Computed values

Q: What does BLYP give for CdCl2-type nickel(II) chloride (remark: it relaxed far from the starting structure; of the electrons alone, at long wavelengths)?
A: The refractive index is 1.71 and the birefringence is 0.600.